Compound & Case & Theory & Remark & Point-charge polarization with formal ionic charges [μC cm⁻²] \\
\hline
a (111) superlattice of perovskite SrTiO3 and LaScO3 & 3 and 1 cation planes in turn, stress-free, space group P1, pseudocubic axes a ≤ b ≤ c & r²SCAN+rVV10 & not checked against measurements; the cell is polar, so this may be a frozen ferroelectric's response; its symmetry isn't settled; omits the quantum motion that keeps real SrTiO3 non-polar & 8.8 \\
Hf-substituted perovskite SrTiO₃ (6 Hf on Ti sites per 8 formula units) & single SQS, zero stress, space group P21, pseudocubic axes with a ≤ b ≤ c & r²SCAN+rVV10 & not checked against measurements; the cell is polar, so this may be a frozen ferroelectric's response; omits the quantum motion that keeps real SrTiO3 non-polar; includes local shifts around the defects & 5.8 \\
perovskite SrTiO3 & (110) film clamped to the lattice of SrNbO3, space group Cc, pseudocubic axes a ≤ b & DFT (LDA) & not checked against measurements; the cell is polar, so this may be a frozen ferroelectric's response; its symmetry isn't settled; omits the quantum motion that keeps real SrTiO3 non-polar & 24.2 \\
Hf-substituted perovskite SrTiO₃ (1 Hf on Ti sites per 4 formula units) & (001) layer biaxially strained by +3%, P2 space group, pseudocubic a axis no longer than b & DFT-PBEsol & not checked against measurements; for one orientation of the dopants; the cell is polar, so this may be a frozen ferroelectric's response; its symmetry isn't settled; omits the quantum motion that keeps real SrTiO3 non-polar; includes local shifts around the defects & 27.2 \\
(Ga, Ta) co-doped rutile TiO₂ with 3 Ga and 3 Ta on Ti sites in 8 formula units & a single stress-free quasirandom cell of Imm2 symmetry, ideal rutile axes ordered so that a ≤ b & DFT-PBEsol & not checked against measurements; the cell is polar, so this may be a frozen ferroelectric's response; its symmetry isn't settled; undoped rutile TiO2 comes out much too soft; includes local shifts around the defects & 4.7 \\
8-formula-unit CaTiO₃ perovskite supercell with 4 La substituted for Ca and 4 Ga for Ti & single SQS, zero stress, space group P1, pseudocubic axes with a ≤ b ≤ c & DFT-PBEsol & not checked against measurements; the perovskite cell's tilts and polarity may come from its cation order; the cell is polar, so this may be a frozen ferroelectric's response; includes local shifts around the defects & 1.5 \\
TiO₂ in the rutile structure with Bi on 2 of the Ti sites and 1 O site left vacant in 16 formula units & most stable of the configurations tested, unstressed, monoclinic Cm, axes as in ideal rutile with a ≤ b & r²SCAN+rVV10 & not checked against measurements; the rutile cell can't hold a distortion that may lower it; the cell is polar, so this may be a frozen ferroelectric's response; undoped rutile TiO2 comes out much too soft; includes local shifts around the defects & 7.5 \\
periodic (100) heterostructure of rutile-structured TiO₂ and HfO₂ & 1 and 1 cation planes in turn, stress-free, space group Cmm2, the ideal rutile cell's axes & DFT (LDA) & not checked against measurements; the cell is polar, so this may be a frozen ferroelectric's response; undoped rutile TiO2 comes out much too soft & 19.3 \\
perovskite SrTiO₃ with 2 Nb substituting for Ti and 1 Sr vacancy per 8 formula units & lowest-energy configuration found, zero stress, space group P2, pseudocubic axes with a ≤ b ≤ c & DFT-PBEsol & not checked against measurements; the cell is polar, so this may be a frozen ferroelectric's response; omits the quantum motion that keeps real SrTiO3 non-polar; includes local shifts around the defects & 12.5 \\
perovskite-type SrTiO₃/BaTiO₃ superlattice with (111) interfaces & 2 and 2 cation planes in turn, stress-free, space group Cm, pseudocubic axes a ≤ b ≤ c & DFT-PBEsol & not checked against measurements; the cell is polar, so this may be a frozen ferroelectric's response; omits the quantum motion that keeps real SrTiO3 non-polar & 19.2 \\
Ruddlesden-Popper Sr3Hf2O7 & (001) film at +2% biaxial strain, space group Cmc21, the ideal Ruddlesden-Popper cell's axes a ≤ b & DFT-PBEsol & not checked against measurements; the cell is polar, so this may be a frozen ferroelectric's response & 7.3 \\
perovskite-structured CaTiO₃ & epitaxial (001) film, misfit strain -3%, Pm symmetry, a ≤ b in pseudocubic notation & DFT-PBEsol & not checked against measurements; the cell is polar, so this may be a frozen ferroelectric's response & 21.5 \\
rutile TiO2 with 1 Hf for Ti in 8 formula units & (001) film at +2% biaxial strain, space group C2, the ideal rutile cell's axes a ≤ b & r²SCAN+rVV10 & not checked against measurements; functionals disagree on how polar it is; the cell is polar, so this may be a frozen ferroelectric's response; undoped rutile TiO2 comes out much too soft; includes local shifts around the defects & 5.8 \\
(La, Mo) co-doped rutile TiO₂ with 2 La and 1 Mo on Ti sites in 8 formula units & most stable of the configurations tested, unstressed P1 structure, axes as in ideal rutile with a ≤ b & DFT-PBEsol & not checked against measurements; the rutile cell is partly reconstructed; the cell is polar, so this may be a frozen ferroelectric's response; undoped rutile TiO2 comes out much too soft; includes local shifts around the defects & 31.7 \\
perovskite SrTiO3 with 4 La for Sr and 4 Ga for Ti in 8 formula units & one quasi-random cell, stress-free, space group P1, pseudocubic axes a ≤ b ≤ c & r²SCAN+rVV10 & not checked against measurements; the cell is polar, so this may be a frozen ferroelectric's response; omits the quantum motion that keeps real SrTiO3 non-polar; includes local shifts around the defects & 1.8 \\
Zr-substituted perovskite SrTiO₃ (1 Zr on Ti sites per 4 formula units) & fully strained (110) epi film on SrRuO₃, SG P1, pc axes a ≤ b & DFT (LDA) & not checked against measurements; for one orientation of the dopants; the cell is polar, so this may be a frozen ferroelectric's response; omits the quantum motion that keeps real SrTiO3 non-polar; includes local shifts around the defects & 9.2 \\
perovskite-structured SrTiO₃ & (111) film at +0.5% biaxial strain, space group Cc, pseudocubic axes a ≤ b ≤ c & r²SCAN+rVV10 & not checked against measurements; functionals disagree on how polar it is; the cell is polar, so this may be a frozen ferroelectric's response; its symmetry isn't settled; omits the quantum motion that keeps real SrTiO3 non-polar & 11.7 \\
perovskite-structured BaTiO₃ & (001)-oriented film under -1% biaxial strain, space group P4mm, pseudocubic setting with a ≤ b & DFT (LDA) & not checked against measurements; functionals give different space groups; the cell is polar, so this may be a frozen ferroelectric's response & 17.7 \\
Ba-substituted perovskite SrTiO₃ (3 Ba on Sr sites per 4 formula units) & lowest arrangement found, (001) film at +3% biaxial strain, space group Pmm2, pseudocubic axes a ≤ b & DFT (LDA) & not checked against measurements; for one orientation of the dopants; the cell is polar, so this may be a frozen ferroelectric's response; omits the quantum motion that keeps real SrTiO3 non-polar; includes local shifts around the defects & 30.1 \\
TiO₂ in the rutile structure with Ga on 2 of the Ti sites and 1 O site left vacant in 8 formula units & most stable candidate in the search, (101) layer of P1 symmetry locked in plane to the SnO₂ lattice, rutile prototype axes & DFT-PBEsol & not checked against measurements; for one orientation of the dopants; the cell is polar, so this may be a frozen ferroelectric's response; undoped rutile TiO2 comes out much too soft; includes local shifts around the defects & 24.9 \\
In-doped SrTiO₃ perovskite with 1 In on Ti sites and 1 interstitial hydrogen per 8 f.u. & lowest-energy configuration found, zero stress, space group P1, pseudocubic axes with a ≤ b ≤ c & r²SCAN+rVV10 & not checked against measurements; the cell is polar, so this may be a frozen ferroelectric's response; omits the quantum motion that keeps real SrTiO3 non-polar; includes local shifts around the defects & 15.6 \\
perovskite-structured SrTiO₃ & (110) film clamped to the lattice of BaSnO3, space group Cc, pseudocubic axes a ≤ b & r²SCAN+rVV10 & not checked against measurements; the cell is polar, so this may be a frozen ferroelectric's response; omits the quantum motion that keeps real SrTiO3 non-polar & 39.0 \\
anatase TiO₂ co-doped with 1 Y and 1 Ta on Ti sites per 16 formula units & lowest-energy configuration found, zero stress, space group P1, axes of the ideal anatase cell with a ≤ b & DFT-PBEsol & not checked against measurements; the cell is polar, so this may be a frozen ferroelectric's response; includes local shifts around the defects & 2.5 \\
(Ga, Cl) co-doped rutile TiO₂ with 1 Ga replacing Ti and 1 Cl replacing O in 8 formula units & most stable of the configurations tested, unstressed, monoclinic Cm, axes as in ideal rutile with a ≤ b & DFT-PBEsol & not checked against measurements; the cell is polar, so this may be a frozen ferroelectric's response; undoped rutile TiO2 comes out much too soft; includes local shifts around the defects & 25.9 \\
perovskite-structured PbTiO₃ & (001) thin film at a biaxial misfit strain of +1%, Amm2 symmetry, a ≤ b in pseudocubic notation & DFT-PBEsol & not checked against measurements; the cell is polar, so this may be a frozen ferroelectric's response & 50.2 \\
perovskite-structured SrTiO₃ & (001) thin film with in-plane lattice fixed to that of SrVO₃, I4cm structure, pseudocubic frame with a ≤ b & DFT (LDA) & not checked against measurements; the cell is polar, so this may be a frozen ferroelectric's response; omits the quantum motion that keeps real SrTiO3 non-polar & 11.5 \\
(Al, Ta) co-doped rutile TiO₂ with 1 Al and 1 Ta on Ti sites in 8 formula units & (110) film commensurately strained to a RuO₂ substrate, minimum-energy configuration among those examined, Cm symmetry, ideal rutile axes ordered a ≤ b & DFT (LDA) & not checked against measurements; for one orientation of the dopants; the cell is polar, so this may be a frozen ferroelectric's response; undoped rutile TiO2 comes out much too soft; includes local shifts around the defects & 14.2 \\
perovskite SrTiO3 with 1 Zn for Ti and 1 O vacancy in 8 formula units & lowest arrangement found, stress-free, space group Pm, pseudocubic axes a ≤ b ≤ c & DFT (LDA) & not checked against measurements; the cell is polar, so this may be a frozen ferroelectric's response; omits the quantum motion that keeps real SrTiO3 non-polar; includes local shifts around the defects & 4.6 \\
perovskite SrTiO3 with 4 Ba for Sr in 8 formula units & one quasi-random cell, (111) film at +2% biaxial strain, space group Cc, pseudocubic axes a ≤ b ≤ c & DFT (LDA) & not checked against measurements; for one orientation of the dopants; the cell is polar, so this may be a frozen ferroelectric's response; omits the quantum motion that keeps real SrTiO3 non-polar; includes local shifts around the defects & 22.2 \\
TiO₂ in the rutile structure with Al on 1 of the Ti sites and H on 1 of the interstitial sites in 8 formula units & most stable candidate in the search, (101) layer of P1 symmetry locked in plane to the MoO₂ lattice, rutile prototype axes & DFT (LDA) & not checked against measurements; for one orientation of the dopants; the cell is polar, so this may be a frozen ferroelectric's response; undoped rutile TiO2 comes out much too soft; includes local shifts around the defects & 20.9 \\
perovskite-structured KNbO₃ & (001) thin film at a biaxial misfit strain of +3%, Amm2 symmetry, a ≤ b in pseudocubic notation & DFT-PBEsol & not checked against measurements; the cell is polar, so this may be a frozen ferroelectric's response & 35.3 \\
periodic (101) heterostructure of rutile-structured TiO₂ and SnO₂ & Pc phase at zero stress, repeating sequence of 1 and 1 cation layers, referred to the undistorted rutile axes & DFT (LDA) & not checked against measurements; the cell is polar, so this may be a frozen ferroelectric's response; undoped rutile TiO2 comes out much too soft & 10.5 \\